{"formula": "monolayer phosphorene (free-standing) containing Ti_P", "xc": "rev-vdW-DF2", "thermodynamically stable charge state with the Fermi level at mid-gap [e]": 0.00}